DFT results

Within DFT (PBE), La4PbSb2 in I-42d (+0.8% biaxial strain in the (001) plane) is found to have a unit-cell edge length a of 9.853 Å, a c-axis length of 9.745 Å, a density ρ of 7.065 g/cc, a mean NN distance of 3.248 Å, a shortest La–neighbor distance in the first coordination shell of 3.238 Å and a maximum first-shell bond length around lanthanum of 3.823 Å. Within WC, HfNbN2 in P3m1 (on the lattice of TaNbN2) is found to have a near-Fermi-level density of states (DOS, window half-width ≈ 0.2 eV) of 0.718 states/eV per atom and a Fermi-surface average of vF of 2.999 10⁵ m/s.